Calculations on a (010)-cut slab of PdNiSi$_{2}$ (thickness ≈ 12 Å, indices referred to the ordered cell, Pt substituted for the outermost Pd) with optB88-vdW yield a work function of 4.66 eV.